Crystal & Symmetry & Case & Theory & Remark & Result \\
\hline
cubic indium monophosphide & F$\bar{4}$3m & K-for-In substitution & DD-RSH-CAM & a further charge may be stable & maximum stable charge state 0.00 e; lowest stable charge state -2 e \\
YAG (yttrium aluminium garnet) & Ia$\bar{3}$d & Sb-for-Y substitution & DD-RSH-CAM & a further charge may be stable & maximum stable charge state 2 e; lowest stable charge state 0.00 e \\
CH_S in free-standing monolayer 1T-SnS$_2$ & - & - & hybrid DFT (HSE06) & a further charge may be stable & highest stable charge state 1 e; most negative stable charge state -1 e \\
alpha-tin(II) oxide & - & Br-for-O substitution & r2SCAN+rVV10 with HSE06 band edges & this method missed its lab check & maximum stable charge state 1 e; lowest stable charge state 0.00 e \\
β-trisilicon tetranitride & - & Pd-for-Si substitution & r2SCAN with HSE06 band edges & a charge may not be stable; the carriers may be the host's own & maximum stable charge state 2 e \\
anatase titanium(IV) oxide & - & Bi-for-Ti substitution & DD-RSH-CAM & this method missed its lab check & maximum stable charge state 1 e; lowest stable charge state -1 e \\
monoclinic zirconium oxide & - & W-for-Zr substitution & DD-RSH-CAM & - & maximum stable charge state 2 e \\
cubic Y2O3 & Ia-3 & interstitial Pd & DD-RSH-CAM & a further charge may be stable; a lower state may be missing; this method missed its lab check & maximum stable charge state 4 e \\
Sn-adatom defect on free-standing monolayer SnS in the puckered phase & - & - & dielectric-dependent range-separated hybrid r2SCAN & - & highest stable charge state 2 e; most negative stable charge state -2 e \\
B-tantalum(V) oxide & - & Zn-for-Ta substitution & hybrid DFT (HSE06) & the carriers may be the host's own; a charge may not be stable & maximum stable charge state 3 e \\
tausonite (strontium titanium oxide) & - & Zn interstitial defect & hybrid DFT (HSE06) & a further charge may be stable; a lower state may be missing; this method missed its lab check & maximum stable charge state 2 e; lowest stable charge state 0.00 e \\
B3 aluminium antimonide & - & Ge-for-Sb substitution & hybrid DFT (HSE06) & not checked against measurements & maximum stable charge state 0.00 e; lowest stable charge state -1 e \\
tungstenite (tungsten(IV) sulfide) & P6$_3$/mmc & Co interstitial defect & r2SCAN+rVV10 with HSE06 band edges & a lower state may be missing & maximum stable charge state 1 e; lowest stable charge state -1 e \\
YAl$_3$N$_4$ & Cm & B-for-Y substitution, alloy with ordered site occupancies & DD-RSH-CAM & - & maximum stable charge state 2 e; lowest stable charge state 0.00 e \\
ordered Hf$_{0.5}$Zr$_{0.5}$O$_2$ & Cmmm & Br-for-O substitution, occupying the 4g lattice site, which has 1 hafnium and 2 zirconium nearest neighbours at 2.10 Å on average & hybrid DFT (HSE06) & a lower state may be missing; a further charge may be stable; this method missed its lab check & maximum stable charge state 1 e; lowest stable charge state -1 e \\
hexagonal boron nitride & - & Sb-for-B substitution & DD-RSH-CAM & a further charge may be stable & maximum stable charge state 2 e; lowest stable charge state -2 e \\
2H-molybdenum(IV) telluride & P6$_3$/mmc & In-for-Mo substitution & r2SCAN+rVV10 with HSE06 band edges & a further charge may be stable; this method missed its lab check & maximum stable charge state 1 e \\
zincblende Ge$_{0.5}$Si$_{0.5}$ & - & P interstitial defect & DD-RSH-CAM & a lower state may be missing; this method missed its lab check & maximum stable charge state 1 e; lowest stable charge state -1 e \\
cubic scandium(III) oxide & - & Mg interstitial defect & r2SCAN with HSE06 band edges & a lower state may be missing; the carriers may be the host's own; a further charge may be stable & maximum stable charge state 2 e; lowest stable charge state 0.00 e \\
beta-MoSi2 & P6222 & Bi on Si's site & hybrid DFT (HSE06) & a further charge may be stable; this method missed its lab check & maximum stable charge state 1 e; lowest stable charge state 0.00 e \\
wurtzite aluminium nitride & - & Ar interstitial defect & hybrid DFT (HSE06) & the carriers may be the host's own; a lower state may be missing; this method missed its lab check & maximum stable charge state 2 e; lowest stable charge state 0.00 e \\
diamond-cubic germanium & - & K at a substitutional site & hybrid DFT (HSE06) & a further charge may be stable; this method missed its lab check & maximum stable charge state 0.00 e \\
IGZO (ZnInGaO$_4$) & R3m & Ar interstitial defect & r2SCAN with HSE06 band edges & the carriers may be the host's own; a lower state may be missing & maximum stable charge state 2 e; lowest stable charge state 0.00 e \\
ZnTe & F-43m & interstitial Cl & DD-RSH-CAM & a lower state may be missing; this method missed its lab check & maximum stable charge state 1 e; lowest stable charge state -1 e \\
rhombohedral antimony tritelluride & R$\bar{3}$m & C interstitial defect & hybrid DFT (HSE06) & a lower state may be missing; this method missed its lab check & maximum stable charge state 0.00 e; lowest stable charge state -2 e \\
tetragonal rutile tin(IV) oxide & - & Pd interstitial defect & r2SCAN with HSE06 band edges & a further charge may be stable; a lower state may be missing & maximum stable charge state 4 e; lowest stable charge state 0.00 e \\
monoclinic hafnium dioxide & - & H interstitial defect & DD-RSH-CAM & a lower state may be missing; this method missed its lab check & maximum stable charge state 1 e; lowest stable charge state -1 e \\
2H-molybdenum(IV) sulfide & - & B interstitial defect & r2SCAN+rVV10 with HSE06 band edges & a lower state may be missing; a charge may not be stable; a further charge may be stable & maximum stable charge state 3 e; lowest stable charge state -2 e \\
orthorhombic tritantalum pentanitride & - & Cl interstitial defect & DD-RSH-CAM & a lower state may be missing; this method missed its lab check & maximum stable charge state 1 e; lowest stable charge state -1 e \\
ordered Sc$_{0.125}$Al$_{0.875}$N & Cm & Sb-for-Al substitution, atomically ordered alloy, substitution at the 2a Wyckoff site, 4 neighbouring N atoms, average site–N distance 1.91 Å & DD-RSH-CAM & a further charge may be stable & maximum stable charge state 2 e \\
monoclinic arsenic(III) selenide & P2$_1$/c & Cu-for-As substitution, Wyckoff position 4e, coordinated by 3 Se at 2.43 Å on average & DD-RSH-CAM & this method missed its lab check & maximum stable charge state 2 e; lowest stable charge state -2 e \\
zinc-blende GaP & F-43m & interstitial Ti & DD-RSH-CAM & a lower state may be missing; a charge may not be stable; this method missed its lab check & maximum stable charge state 3 e \\